Calculated properties

crystal, functional, remark, result
TiN(100) (Fm-3m)/ZnGeP2(110) (I-42d) contact, r2SCAN+rVV10 with HSE06 band edges, this method failed a lab check: a barrier's change between two metals on one substrate, electron barrier 1.44 eV; hole barrier 0.42 eV
PdBi2 deposited on 6H-SiC(000-1), r2SCAN, -, interface energy 1.08 J/m²
InAs0.5P0.125Sb0.375/In0.5625Al0.4375As0.1875Sb0.8125 heterojunction grown on InP0.375Sb0.625(001), HSE06+SOC, a layer has next to no gap, electron barrier from the first layer into the second 0.792 eV; hole barrier from the first layer into the second 0.015 eV; computed first layer's gap -0.005 eV; computed second layer's gap 0.803 eV
a-Hf0.9Si0.1O1.45N0.36 on a SiGe substrate, r2SCAN, a learned potential made the glass; this method failed its lab check, insulator density 8.621 g/cm³; insulator's optical permittivity 4.450